a Si dangling bond (backed by two N and one O) near the interface of Si2N2O on Si(001), 3.5 Å into the amorphous Si2N2O from interface 1, total charge 0, reaction: Si• + HCl → Si-Cl + H by LC-ωPBE (remark: one path at one site in one model; an end point may not be fully relaxed; the path dips below its start; the products have a lower arrangement; not checked against measurements) -> reaction energy (final less initial state) 0.02 eV
Si₄O₅N₂ layer on Si(001), Si dangling bond (backed by three Si, a centre of the Pb family) near the interface, 0.9 Å into the Si from interface 1, total charge +1, reaction: among the atoms of Si-H + H in a bond of the channel, a step that breaks Si-H and Si-H and forms Si-Si and H-H by HISS (remark: one path at one site in one model; the H2 is bound to the site; the end differs between HSE06 and r2SCAN; the same calculation in HSE06 missed its lab check) -> reaction energy (final less initial state) 0.94 eV
unsaturated bond on a Ga atom bonded to three N atoms, close to the interface of Si₃N₄ on the polar faces of Al₀.₂₅Ga₀.₇₅N, 0.6 Å into the Al0.25Ga0.75N from interface 1, the metal face, (0001), of Al0.25Ga0.75N against Si3N4, total charge 0, reaction: Ga-H + HF → Ga-F + H2 by RPBE (remark: one path at one site in one model; the bonds that change differ from those named; the start was held apart, and is no minimum; not checked against measurements) -> reaction energy (final less initial state) -2.48 eV
Si dangling bond with mixed back-bonding (two C, one N) near nitrided-SiO₂-covered 4H-SiC(11-20), 0.6 Å into the 4H-SiC from interface 1, total charge 0, reaction: Si-H + NH3 → Si-NH2 + H2 by HSE06 (remark: one path at one site in one model; not checked against measurements) -> reaction energy (final less initial state) -0.64 eV
a regular Zn-O bond near the interface of amorphous HfO2 on amorphous In3GaZn2O8, 0.9 Å into the amorphous HfO2 from interface 1, total charge 0, reaction: among the atoms of Zn-O + HF, a step that breaks O-H and Hf-O and forms Zn-O, O-Hf and O-H by r2SCAN+rVV10 (remark: one path at one site in one model; not checked against measurements) -> reaction energy (final less initial state) -0.55 eV
near-interface Si dangling bond with two Si and one O back-bonds at SiO₂ on Si-strained Si₀.₇₅Ge₀.₂₅(001), 0.7 Å into the Si0.75Ge0.25 from interface 2, total charge 0, reaction: Si• + H2O → Si-OH + H by HSE06 (remark: one path at one site in one model; the released atom ends up bonded, not free; an end point may not be fully relaxed; the path dips below its start; not checked against measurements) -> reaction energy (final less initial state) -0.99 eV
V_O near the orthorhombic HfO₂(100)/amorphous SiO₂ interface, 0.7 Å into the orthorhombic HfO2 from interface 1, total charge 0, reaction: among the atoms of the O vacancy + H2, a step that breaks O-Si and forms Hf-O and Hf-H by r2SCAN+rVV10 (remark: one path at one site in one model; the start was held apart, and is no minimum; not checked against measurements) -> reaction energy (final less initial state) -1.20 eV
unsaturated bond on a Ga atom bonded to three N atoms, close to the interface of SiO₂ on the polar faces of GaN, 0.7 Å into the GaN from interface 1, the Ga face, (0001), of GaN against SiO2, total charge 0, reaction: among the atoms of Ga• + HF, a step that breaks N-Ga, Ga-F and O-H and forms Ga-H, Ga-F and Ga-O by LC-ωPBE (remark: one path at one site in one model; not checked against measurements) -> reaction energy (final less initial state) 1.29 eV
three-coordinated Si bonded to one Ge, one O and one Si near the interface of HfO₂/SiO₂ on Si₀.₇₅Ge₀.₂₅(001) biaxially strained to Si, 0.6 Å into the Si0.75Ge0.25 from interface 1, the upper (001) face of Si0.75Ge0.25 against SiO2, total charge 0, reaction: Si• + HCl → Si-Cl + H by r2SCAN (remark: one path at one site in one model; the molecule starts bonded to another atom; the released atom ends up bonded, not free; an end point may not be fully relaxed; the products have a lower arrangement; not checked against measurements) -> reaction energy (final less initial state) 0.58 eV
V_O near the a-Al₂O₃/a-InGa₃Zn₂O₈ interface, 1.7 Å into the amorphous InGa3Zn2O8 from interface 2, total charge 0, reaction: the O vacancy + H2 → 2 H on its cations by RPBE (remark: one path at one site in one model; not checked against measurements) -> reaction energy (final less initial state) 0.07 eV
near-interface trivalent silicon (two Si back bonds, one O back bond), HfO₂/SiO₂ bilayer on Si(001), 0.5 Å into the Si from interface 4, the lower (001) face of Si against SiO2, total charge 0, reaction: among the atoms of Si-H + HF, a step that breaks Si-H, O-H and Hf-F and forms Si-F, Hf-H and H-H by r2SCAN (remark: one path at one site in one model; the start differs between HSE06 and r2SCAN; not checked against measurements) -> reaction energy (final less initial state) -0.97 eV
a regular Si-Si bond near the interface of SiO2 on Si(001), 0.2 Å into the amorphous SiO2 from interface 2, total charge 0, reaction: Si-Si + H2 → Si-H + H-Si by HISS (remark: one path at one site in one model; not checked against measurements) -> reaction energy (final less initial state) 0.29 eV
a Ga dangling bond (backed by two As and one O) near the interface of Al2O3 on cation-terminated In0.5Ga0.5As(001), 0.5 Å into the In0.5Ga0.5As from interface 2, the lower cation-terminated (001) face of In0.5Ga0.5As against Al2O3, total charge 0, reaction: Ga-H + H2O → Ga-OH + H2 by r2SCAN+rVV10 (remark: one path at one site in one model; an end point may not be fully relaxed; the path dips below its end; the products have a lower arrangement; not checked against measurements) -> reaction energy (final less initial state) 0.36 eV
Ge dangling bond back-bonded to two Ge and one O near the Al₂O₃/Ge(001) interface, 0.3 Å into the Ge from interface 2, the lower (001) face of Ge against Al2O3, total charge +1, reaction: Ge-H → bare Ge + H in a nearby bond by r2SCAN (remark: one path at one site in one model; a carrier stays in the bands, so the reacting atoms have another charge; not checked against measurements) -> reaction energy (final less initial state) 1.41 eV
unsaturated bond on a Si atom bonded to three N atoms, close to the interface of Si₃N₄ on the polar faces of GaN, 5.1 Å into the amorphous Si3N4 from interface 2, the N face, (000-1), of GaN against Si3N4, total charge 0, reaction: among the atoms of Si-H + NH3, a step that breaks Si-H, Si-H and N-H and forms Si-H, Si-H and H-N by r2SCAN+rVV10 (remark: one path at one site in one model; not checked against measurements) -> reaction energy (final less initial state) 0.00 eV
host In-O bond close to the interface of an amorphous Al₂O₃ film on amorphous InGaZnO₄, 3.3 Å into the amorphous InGaZnO4 from interface 2, total charge 0, reaction: In-O + HF → In-F + H-O by HSE06 (remark: one path at one site in one model; the start was held apart, and is no minimum; the start is hardly a minimum; the path dips below its start; not checked against measurements) -> reaction energy (final less initial state) -0.73 eV